crystal; functional; remark; result
individual Cu adatom on a one-atom-thick Zn overlayer lattice-matched to its Cu(100) substrate; transition-state theory on r²SCAN+rVV10; "not checked against measurements; the added element's arrangement is assumed; only a scale, as the barrier is under 3 kT"; "single-path hopping rate in the most favourable direction at 250 °C 1.9e+11 s⁻¹; single-path hopping rate in the most favourable direction at 400 °C 3.7e+11 s⁻¹"
isolated aluminum adatom on Ru(0001) at full hydrogen coverage of the fcc hollows; transition-state theory on r²SCAN+rVV10; this method missed its lab check on barriers; "single-path hopping rate in the most favourable direction at 25 °C 1e+07 s⁻¹; single-path hopping rate in the most favourable direction at 100 °C 1.9e+08 s⁻¹; single-path hopping rate in the most favourable direction at 250 °C 5.3e+09 s⁻¹; single-path hopping rate in the most favourable direction at 400 °C 3.3e+10 s⁻¹"